Crystal & Space group & Case & Functional & V/N [Å³/atom] \\
\hline
cubic Ti$_8$CN & Fm-3m, No. 225 & - & SevenNet-l3i5 (machine-learned potential) & 15 \\
tetragonal Sc$_3$Co$_2$Ga & P4/mmm, No. 123 & uniaxial strain ∥ [001]: -3.6% & DFT-HSE06 & 17 \\
monoclinic NaSr$_2$AcTe$_3$Se & Pm, No. 6 & - & DFT-HSE06 & 35 \\
orthorhombic TaW & Cmmm, No. 65 & - & DFT-r2SCAN & 17 \\